crystal	symmetry	case	method	remark	distance from the Be atom to its nearest neighbour, O (charge +2) [Å]	displacement of the Be atom from the lattice site (charge +2) [Å]	distance from the Be atom to its nearest neighbour, O (charge 0) [Å]	displacement of the Be atom from the lattice site (charge 0) [Å]
tetragonal PbTiO3	P4mm	Be on Pb's site	DD-RSH-CAM	this charge state isn't settled	1.51	1.29	1.57	1.42